Crystal & Case & Functional & Remark & Log10 of the equilibrium fraction of formula units that are monomers (100 °C) & Log10 of the equilibrium fraction of formula units that are monomers (200 °C) & Log10 of the equilibrium fraction of formula units that are monomers (300 °C) & Log10 of the equilibrium fraction of formula units that are monomers (400 °C) \\
\hline
gaseous MoO2F2 & 10 Pa diluted in 100 Pa N$_2$ & ωB97M-V//PBE0-D3(BJ) & not checked against measurements & 0.0 & 0.0 & 0.0 & 0.0 \\
gaseous WBr5 & 10 Pa diluted in 100 Pa N$_2$ & ωB97M(2)//PBE0-D3(BJ) & not checked against measurements; spin-orbit coupling is treated only roughly; a ground state's spin is unsure & 0.0 & 0.0 & 0.0 & 0.0 \\